Simulation summary

crystal & system & theory & remark & result \\
\hline
the aqueous cleavage of the Si-Si bond of SiF3-SiH2PH2 (a cluster model of phosphorus-doped silicon) by F⁻ & 3 further explicit waters, etchant at 1 mol/L, associative path & LC-ωPBE-D3(BJ)/SMD//B3LYP-D4 & this method missed its lab check & ΔG(INT1, adduct) at 25 °C relative to separated reactants -17.0 kJ/mol; Gibbs free energy change ΔG on going from the separated reactants to the second TS (Si–O bond formation) at 25 °C 2.4 kJ/mol; second-intermediate free energy referenced to the free reactants (adduct, 25 °C) -0.9 kJ/mol; Gibbs energy of the third transition state relative to the separated reactants (Si-Si breaks and 2 H transfers, 25 °C) 67.9 kJ/mol; Gibbs free energy of the product complex relative to the separated reactants at 25 °C -119.8 kJ/mol \\
F⁻-induced cleavage of the Si-C bond of SiF3-CF3 in water (cluster model of an as-deposited or plasma-treated low-k film) & 3 additional explicit H₂O, etchant at 1 mol L⁻¹, associative reaction path & LC-ωPBE-D3(BJ)/SMD//B3LYP-D4 & this method missed its lab check & ΔG(INT1, adduct) at 25 °C relative to separated reactants -77.6 kJ/mol; Gibbs free energy change ΔG on going from the separated reactants to the second TS (Si–O bond formation) at 25 °C -63.7 kJ/mol; second-intermediate free energy referenced to the free reactants (adduct, 25 °C) -91.9 kJ/mol; Gibbs energy of the third transition state relative to the separated reactants (Si-C breaking and H transfer, 25 °C) 31.4 kJ/mol; Gibbs free energy of the product complex relative to the separated reactants at 25 °C -172.9 kJ/mol \\
Ga–O bond-breaking reaction in the etching of Ga2O3 by aqueous HF2⁻ with NH4⁺, modeled by the Ga(OH)2(H2O)-OGa(OH)2(H2O) cluster & explicit solvation by 3 extra waters, 1 molar etchant in preassociated form, bond from metal to entering group formed first & PBE0-D3(BJ)/SMD//B3LYP-D4 & this method missed its lab check; includes the metal's uptake of water; the metal may hold too few waters; forms with a further bridge, which can be much lower, were left out & G(first intermediate) − G(separated reactants) at 25 °C (intermediate with the bond intact and a new non-water group on the metal) -29.8 kJ/mol; relative Gibbs energy of TS2 (Ga-F formation and H transfer, 25 °C, separated reactants = 0) -15.6 kJ/mol \\
aqueous Cd–Se oxidation reaction between Br2 and the Cd(OH)(H2O)2–SeH molecular cluster model of CdSe & reactants plus 3 explicit H2O, etchant conc. 1 M, multistep oxidative route & PBE0-D3(BJ)/SMD//B3LYP-D4 & this method missed its lab check; a structure keeps a stray imaginary mode; includes the metal's uptake of water; the metal may hold too few waters & Gibbs free energy of Int-1 referenced to reactants at infinite separation, bond whole, no new group besides water on the metal, T = 25 °C -59.7 kJ/mol \\